Computed values

r²SCAN gives TlRhUS₃ [#63] a PDOS(EF) of thallium 6s orbitals per eV per atom of Tl of 0.012, a PDOS(EF) of thallium 6p orbitals per eV per atom of Tl of 0.087, a PDOS(EF) of rhodium 4d orbitals per eV per atom of Rh of 0.70, a PDOS(EF) of uranium 6d orbitals per eV per atom of U of 0.14, a PDOS(EF) of uranium 5f orbitals per eV per atom of U of 1.39 and a PDOS(EF) of sulfur 3p orbitals per eV per atom of S of 0.14.
r²SCAN predicts that TiNbMn4 [R3m] has a PDOS(EF) of titanium 3d orbitals per eV per atom of Ti of 0.92, a PDOS(EF) of niobium 4d orbitals per eV per atom of Nb of 0.98 and a PDOS(EF) of manganese 3d orbitals per eV per atom of Mn of 0.64.